DFT results

Task: estimate the transition-state theory on ωB97M-V//r2SCAN+rVV10 result for the reaction Si-H* + SiMe3(NMe2) → Si-SiMe3* + HNMe2 (SiMe3(NMe2) = (dimethylamino)trimethylsilane) on SiO$_{2}$(101) in the α-cristobalite phase functionalized with Si-H groups at 4.9 nm⁻² (1.63 nm² cell, gas at 10 Pa) (remark: r2SCAN+rVV10 missed its lab check on sticking probabilities; with estimated vibrations).
Answer: log₁₀ of the net reaction rate per surface site (s⁻¹) at 150 °C, side reactions ignored -21.4, log₁₀ of the net reaction rate per surface site (s⁻¹) at 250 °C, side reactions ignored -17.8, log₁₀ of the net reaction rate per surface site (s⁻¹) at 350 °C, side reactions ignored -15.4 and log₁₀ of the net reaction rate per surface site (s⁻¹) at 450 °C, side reactions ignored -13.6